Simulation summary

1. La8Sb5Te [I-4], neutral missing La atom (VLa) (site 1 of 2), 28-atom host supercell, chemical potentials taken from the elemental phases: r²SCAN defect formation energy 1.5 eV
2. Sc2Rh4ZnGa [P4/mmm], neutral Rh-on-Sc antisite (RhSc) (site 1 of 2), 32-atom host supercell, chemical potentials taken from the elemental phases: rev-vdW-DF2 (remark: doubtful: it includes the strain energy of another functional's geometry) defect formation energy 2.8 eV
3. VMo8 [I4/mmm], neutral missing Mo atom (Va_Mo) (next to 8 Mo), molybdenum-rich, 27 atoms/cell: r²SCAN defect formation energy 3.3 eV
4. YCuO3 [Pnma], neutral O self-interstitial (O_i), 40-atom host supercell, chemical potentials taken from the elemental phases: GGA-PBEsol defect formation energy 1.6 eV
5. SrMgPd5P2 [P4/mmm], neutral Mg self-interstitial (Mg_i), 36-atom host supercell, chemical potentials taken from the elemental phases: GGA-PBEsol defect formation energy 2.8 eV
6. PtNi4CuAl6 [P4mm], neutral Al-on-Ni antisite (site 1 of 4), 24-atom cell, from the pure elements: mBEEF (remark: doubtful: it includes the strain energy of another functional's geometry) defect formation energy 2.1 eV
7. YScGa2N4 [P2/m], neutral missing N atom (VN) (next to 3 Ga, 1 Sc and 2 Y), 32-atom host supercell, chemical potentials taken from the elemental phases: PET-OMat-S+D3(BJ) (machine-learned potential) defect formation energy 2.7 eV
8. V2Ir3Pt3 [P-6m2], neutral Pt-on-vanadium antisite (Pt_V) (site 2 of 2), 24-atom host supercell, chemical potentials taken from the elemental phases: PET-OMAD-S (machine-learned potential) defect formation energy 2.3 eV
9. YRhPtSi2 [P4/nmm], neutral Y vacancy, 40-atom cell, from the pure elements: HSE (remark: doubtful: it includes the strain energy of another functional's geometry) defect formation energy 4.6 eV
10. Mn2ZnGa [P4/mmm], neutral interstitial B (B_i), 32-atom host supercell, chemical potentials taken from the elemental phases: MACE-MPA-0 (machine-learned potential) defect formation energy 0.4 eV
11. infinite-layer barium cuprate, neutral missing Ba atom (VBa), 32-atom host supercell, chemical potentials taken from the elemental phases: GGA-PBEsol defect formation energy 7.4 eV
12. heterogenite-3R (HCoO2), neutral missing O atom (VO), 64-atom host supercell, chemical potentials taken from the elemental phases: GGA-PBEsol defect formation energy 3.2 eV
13. Hf4ZrS10 [P-3m1], neutral Zr self-interstitial (Zr_i), 60-atom host supercell, chemical potentials taken from the elemental phases: r²SCAN (remark: doubtful: it includes the strain energy of another functional's geometry) defect formation energy -1.4 eV
14. Ga8AsSb7 [P2], neutral Sb-on-Ga antisite (site 2 of 4), 32-atom cell, from the pure elements: mBEEF (remark: doubtful: it includes the strain energy of another functional's geometry) defect formation energy 1.9 eV
15. Ba3ZrTi2O9 [Amm2], neutral Zr self-interstitial (Zr_i), 30-atom host supercell, chemical potentials taken from the elemental phases: r2SCAN+rVV10 defect formation energy 6.3 eV
16. Ga2Al2AsSb3 [Cm], neutral As-on-Sb antisite (AsSb) (site 5 of 6), 48-atom host supercell, chemical potentials taken from the elemental phases: GGA-PBEsol (remark: doubtful: it relaxed to a cell whose proportions differ from the given one's by over 8%) defect formation energy -0.3 eV